DFT results

formula  system  method  remark  log10 of the uptake rate on Ru(0001) over that on methylated SiO2 (150 °C)  log10 of the uptake rate on Ru(0001) over that on methylated SiO2 (250 °C)  log10 of the uptake rate on Ru(0001) over that on methylated SiO2 (350 °C)
bare Ru(0001) versus amorphous SiO2 with 4.1 Si-CH3 per nm²  initial uptake of RuO4 with no inhibitor, precursor at 10 Pa  transition-state theory on optB88-vdW//r2SCAN+rVV10 (no better than guessing on published processes)  r2SCAN+rVV10 missed its lab check on sticking probabilities; first steps on ideal surfaces, not a film's selectivity; one patch of a glass that a learned potential made; the slab may have a lower form; this approach missed its lab check on selectivity; uptake on Ru(0001) may be too high; uptake on methylated SiO2 may be too low  12.7  11.0  10.1